First-principles data

Y₂AuTe (#63); r²SCAN+rVV10; modulus of rigidity (G) 34.1 GPa; Young's modulus 88.9 GPa; Poisson's ratio 0.30; D_calc 7.90 g/cm^3; bulk modulus under hydrostatic loading 75.0 GPa; universal anisotropic index 1.3
La₂NiTe (#166); r²SCAN+rVV10; E_form -0.94 eV atom⁻¹
MgMn₃Rh₃P₄ (#187); r2SCAN; orbital-resolved DOS at E_F for Mn 3d (eV⁻¹ per Mn atom) 0.49; orbital-resolved DOS at E_F for Rh 4d (eV⁻¹ per Rh atom) 0.51; orbital-resolved DOS at E_F for P 3p (eV⁻¹ per P atom) 0.28
YPdBi (#186); r2SCAN; reflectance at 450 nm 50 %; reflectance at 550 nm 49 %; reflectance at 633 nm 46 %; reflectance at 650 nm 46 %
Sc₃Au₃Sb₄ (#220); r2SCAN; energy offset between the first and second valence bands 0.00 eV
SrMgPdSi₂ (#119); r2SCAN; absorptive part of the interband relative permittivity at 3 eV 11; absorptive part of the interband relative permittivity at 5 eV 7.4
NaFe₂(SO₃)₂(OH)·H₂O (#2); r²SCAN+U+rVV10; ratio of bulk modulus to shear modulus 2.31; longitudinal wave speed c_L 5.03 km s⁻¹; transverse wave speed c_T 2.63 km s⁻¹; Debye velocity 2.95 km s⁻¹; Debye temperature T_D 392 K; κ_ph,min 1.1 W/(m K)
CaGaSb (#63); r²SCAN+rVV10; reflectance at 450 nm 52 %; reflectance at 550 nm 46 %; reflectance at 633 nm 41 %; reflectance at 650 nm 40 %